DFT results

At the MACE-MPA-0 (machine-learned potential) level, AuCuO (Cmme, No. 67) (remark: doubtful: it relaxed to a cell whose proportions differ from the given one's by over 8%) shows a formation enthalpy of -0.26 eV atom⁻¹.